Fr₂NiH₂F₂ [Fmmm] was studied in PET-MAD-S 1.6 (machine-learned potential) (remark: doubtful: it relaxed to a cell whose proportions differ from the given one's by over 8%), where its atomic volume equals 25 Å³/atom.
Within r2SCAN meta-GGA, substitutional chromium on the rhenium site in NaReF₆ [Fm3̄m] (1-in-4 replacement) is found to have a net magnetic moment of the simulation cell (spin only) of 7 Bohr magnetons.
Within HSE06 hybrid DFT, KLiCrO₄ [I4̄] is found to have a calculated smallest direct gap of 4.742 eV and a harmonic average of the effective mass of holes over crystal directions of 5.568 m₀.
Within TM, NiAs-type CoSb(112̄0) surface (9.6 Å slab) is found to have a DOS near EF (about ±0.4 eV) of 1.075 states/eV per atom.
Ba₄SnSi₃Ge₄ [P1] was studied in PET-OMat-S (machine-learned potential), where its transverse wave speed cT in a polycrystalline solid equals 2.218 km/s and its Debye temperature (elastic) equals 239.5 K.
Within HSE06 hybrid DFT, Ti₄VGe₃(101) surface [I4/mcm] (11.1 Å slab) (remark: doubtful: it includes the strain energy of another functional's geometry) is found to have a surface energy per unit area of 2.1 J/m².
Within r2SCAN+rVV10, V₄ZnGeC₂(112̄0) surface [P6̄m2] (4.4 Å slab) is found to have a surface energy per unit area of 2.8 J/m².
Within HSE06 hybrid DFT, Mn₄CuAl₅(110) surface [P4/mmm] (5.8 Å slab) is found to have an E_vac − EF of 4.6 eV.